transition-state theory on rev-vdW-DF2//r²SCAN+rVV10 gives the reaction O-[C5H13O2Si]* + MoCl5 → O-MoCl4* + [C5H13O2Si]Cl at a full inhibitor layer of trimethoxy(propyl)silane (bound by Si(nPr)(OMe)3 + H* → SiC5H13O2* + CH4O; 2.8 per nm²) on a-SiO2 slab with 4.1 surface OH per nm² (1.45 nm² periodic slab, gas held at 10 Pa) (remark: not checked against measurements; an unconfirmed saddle; one patch of a glass that a learned potential made; the slab has a lower form; with estimated vibrations) an Arrhenius activation energy of the reaction from the adsorbed state at 400 °C of 2.35 eV, a log10 of the rate constant from the adsorbed state in s⁻¹ at 400 °C of -5.4 and a log10 γ (γ = reaction probability per collision) at 400 °C of -19.5.
r²SCAN on r²SCAN+rVV10 geometries gives an O atom (in C4O4W; bonded to C; one of 2 alike) of reacted W(CO)6 (split into C4O4W (on Al and Ru) and 2 × CO (on Ru)) on pristine RuAl (110) facet (surface coverage 1.00 nm⁻²) (remark: other products may be lower) a ground-state QTAIM charge of O of -1.12 e and an initial-state ΔBE(O 1s) range across like atoms (max − min) of 0.07 eV.
HSE06 hybrid DFT predicts that Si_O in m-HfO2 (at the 4e position with 3 Hf and 1 O nearest neighbours, average bond length 2.19 Å, with elemental reservoirs) (remark: an unsure finite-size correction; not checked against measurements) has a ΔE_f(q = +6) with the Fermi energy at the VBM of -10.17 eV.
optB88-vdW//r²SCAN+rVV10 gives the reaction ethanedithiol → C2H5S2* + H* (by S-H scission, on the surface's metal atoms; ethanedithiol = 1,2-ethanedithiol) on TiN(100) (clean surface) (A = 1.16 nm² per cell) (remark: not checked against measurements) an energy of the adsorbed products relative to the separated reactants of -1.54 eV.
r²SCAN with semicore states gives an O atom (bonded to 2 In and 1 Zn at 1.96 to 2.24 Å) in non-crystalline In–Ga–Zn oxide with [In]:[Ga]:[Zn] = 1:3:6 (melt-quench model no. 1, without defects) (remark: such values missed their lab check; a learned potential made the glass) a ¹⁷O quadrupolar coupling constant C_Q of -4.50 MHz.
r²SCAN+rVV10//rev-vdW-DF2 predicts that the Ir(CH2CHCH2)(CO)2* → Ir(CO)2* + CH2CHCH2* reaction on silicon-terminated IrSi(011) (axes b < a < c) (remark: the same calculation in rev-vdW-DF2 missed its lab check) has a forward activation barrier from the adsorbed reactant of 0.13 eV.
HSE06 on r²SCAN+rVV10 geometries gives layered hexagonal (held flat) ZnO with Mg on 33.3% of the cation sites (clamped to the wurtzite phase's (0001) plane at +3% biaxial strain, one quasi-random Zn32Mg16O48 cell) (remark: not checked against measurements) a ΔE vs. wurtzite film of 91.6 meV per formula unit.
r²SCAN with HSE06 band edges gives Al on Pb's site in Pb2ZrTiO6 (space group R3m) (on the 3a site with 9 O neighbours at a mean 2.77 Å) (remark: a further charge may be stable; this method missed its lab check) a highest stable charge q of 1 e and a lowest stable charge state q of 0.00 e.
LAK on r²SCAN geometries predicts that F-43m SiGe containing 2.2×10²⁰ cm⁻³ of P_Ge defects (0.926% of Ge sites) (atomically ordered alloy, neutral dopants on a regular lattice, r2SCAN cell of the dopant-free crystal, SOC off) (remark: not checked against measurements) has an undoped-host L-valley offset E_L − E_c of 0.451 eV.
transition-state theory on r²SCAN+rVV10 predicts that Mo(CO)6 adsorbed on a full inhibitor layer of hexafluoroacetylacetone (enol) (bound by Hhfac → C5HO2F6* + ½ H2; 2.6 per nm²) on clean Mo(110) surface (1.54 nm² periodic slab, gas held at 10 Pa) (remark: not checked against measurements; with estimated vibrations) has a log10 θ_mol,eq (fractional, non-reactive) at 250 °C of -8.7.
r²SCAN+rVV10 predicts that (1,5-cyclooctadiene)(ethylcyclopentadienyl)iridium adsorbed on hydroxylated α-Al2O3(0001), with 15.3 bridging OH per nm² (molecular adsorbate, areal density 0.73 nm⁻²) has a deformation energy of the surface of 0.03 eV, a molecular deformation energy on adsorption of 0.06 eV, an interaction energy of the deformed adsorbate and surface of -1.05 eV and a dispersion component of the adsorption energy from the nonlocal correlation functional of -0.65 eV.
HSE06 on r²SCAN geometries predicts that an O atom (bonded to 2 Ga and 1 Zn; 2.53 Å from the defect) at interstitial H (charge -1; as a hydroxyl; nearest metals Zn at 2.2 Å, Ga at 2.4 Å, Ga at 2.6 Å, In at 2.7 Å and Ga at 3.1 Å) in glassy InGaZnO4 (remark: such values missed their lab check; a learned potential made the glass; the structure isn't a minimum in HSE06; metals trap two of the electrons, and in HSE06 such forms are almost never as stable as charge +1; includes a lasting rearrangement of the glass; the sign means little, as η is near 1) has a ¹⁷O quadrupolar coupling constant C_Q of -5.79 MHz.
rev-vdW-DF2 predicts that CHNH2(ads) → CNH2(ads) + H(ads) on ε-TaN(10-11) (N termination) (remark: not checked against measurements) has a ΔE_rxn (species adsorbed separately) of -0.33 eV.
HSE06 hybrid DFT predicts that the Σ21 (541)[-111] symmetric tilt grain boundary in diamond-cubic Si (remark: not checked against measurements; may depend on the cell's size) has a grain boundary formation energy of 0.575 J/m2.
ωB97X-D3(BJ) predicts that gaseous [(CuCl)2]⁻ (doublet, rearranged, anion of: copper monochloride dimer) has an algebraically smallest Hirshfeld charge of an individual copper atom of -0.22 e, a Hirshfeld charge of the most positive copper atom of 0.14 e, an algebraically smallest Hirshfeld charge of an individual chlorine atom of -0.53 e, a Hirshfeld charge of the most positive chlorine atom of -0.39 e, a lowest Hirshfeld spin population on a single Cu atom of 0.07 and a maximum Hirshfeld spin population on a single Cu atom of 0.85.
r2SCAN meta-GGA predicts that the (P_Si + P_Si) complex in beta-Si3N4 (in the q = -2 charge state) has a Bader charge of one Si atom 3.0 Å from the defect center of 3.08 e, a mean Bader charge on 2 Si atoms at 3.1 Å from the defect centre of 3.08 e, a Bader charge of one Si atom 3.3 Å from the defect center of 3.02 e, a Bader charge of one Si atom 3.5 Å from the defect center of 3.08 e, a mean Bader charge on 2 N atoms at 3.5 Å from the defect centre of -2.31 e and a Bader charge of one N atom 3.7 Å from the defect center of -2.25 e.
ωB97M-V/C-PCM//B3LYP-D4 predicts that the reaction H2O + In(OH)2(NHIn(OH)2(H2O))(H2O) → In(OH)2(NH2)(H2O) + In(OH)3(H2O) in water (1 M in pure H2O, no dissociation, no explicit solvent waters) (remark: checked against only a few measurements) has a Gibbs free energy of reaction at 25 °C of -0.1 kJ/mol.
r²SCAN+rVV10 gives Hf0.5Zr0.5O2 in the polar orthorhombic Pca2_1 structure with Y replacing 6.25% and Ge replacing 3.12% of the cations, charge-balanced by vacancies on 1.56% of the O sites (no applied stress, random alloy modelled by one Zr15Hf14Y2GeO63 SQS, single-domain, axis convention: 1 the longest axis, 3 parallel to P on the fluorite-referenced branch) (remark: not checked against measurements) a piezoelectric coefficient e31 of -1.28 C/m2, a piezoelectric coefficient e32 of -1.40 C/m2, a piezoelectric coefficient e15 of -0.08 C/m2 and a piezoelectric coefficient e24 of 0.68 C/m2.
harmonic transition-state theory on optB88-vdW//rev-vdW-DF2 predicts that the elementary step Ir(cyclo[CCHCHCHCH])(C2H4)2(ads) → Ir(C2H4)2(ads) + cyclo[CCHCHCHCH](ads) on the Ir(211) surface (remark: the same calculation in rev-vdW-DF2 missed its lab check on barriers; the barrier may be too low, as DFT didn't follow the whole path) has a log10(k_1/s⁻¹), forward step, T = 200 °C of 5.7, a log10(k_1/s⁻¹), forward step, T = 300 °C of 6.8, a log10(k_1/s⁻¹), forward step, T = 400 °C of 7.7 and a log10 of the backward rate constant in site⁻¹ s⁻¹ at 300 °C and unit coverages of 7.5.
r²SCAN molecular dynamics predicts that the oxygen recoil atom in MgO (space group #225) (184-atom simulation box at 0 K, 6 bonded Mg neighbours, impulse along [-0.24 -0.73 1] at 37° to the direction towards one of them, O atom 2.9 Å forward along the recoil axis and 0.7 Å off it) has a maximum kinetic energy of any atom other than the PKA at a recoil energy of 11.9 eV of 1.7 eV, a maximum kinetic energy of any atom other than the PKA at a recoil energy of 17.2 eV of 2.5 eV, a maximum kinetic energy of any atom other than the PKA at a recoil energy of 20.6 eV of 3.8 eV, a maximum kinetic energy of any atom other than the PKA at a recoil energy of 22.6 eV of 2.7 eV and a maximum kinetic energy of any atom other than the PKA at a recoil energy of 24.8 eV of 2.8 eV.
r²SCAN+rVV10 on rev-vdW-DF2 geometries gives an ordered monolayer of the thiol C12H26S (R-SH → RS* + ½ H2, R = dodecyl) on bare Ag(111) surface (coverage 4.63 molecules nm⁻², 1 per surface cell) (remark: this kind of calculation missed its lab check; without the metal adatoms that real thiolates bind; such changes were mostly too negative) a work function change upon coating of -0.47 eV.
optB88-vdW on rev-vdW-DF2 geometries gives an ordered monolayer of the thiol C8H18S (R-SH → RS* + ½ H2, R = octyl) on bare Cu(111) (3.64 molecules per nm², 1 per cell) (remark: not checked against measurements; without the metal adatoms that real thiolates bind) a per-molecule reaction energy ΔE_r (from the uncoated surface and gaseous reactant, ΔE_r < 0 favorable) of -1.98 eV.
rev-vdW-DF2 gives the reaction CH3C(C)CC(CH3)CHO* + O* → CH3C(C)CC(CH3)CO* + OH* on the Ru(10-11) surface (remark: not checked against measurements) a ΔE_rxn (species adsorbed separately) of 0.09 eV.
HSE06 on r²SCAN+rVV10 geometries predicts that polar o-ZrO2 with 6.25% of the cations replaced by Ge ((111) film, -1% biaxial strain, Zr30Ge2O64 SQS cell, homogeneous polarization switching with polar and spacer layers interchanged) (remark: not checked against measurements) has an energy barrier for polarization reversal of 13.1 meV per formula unit.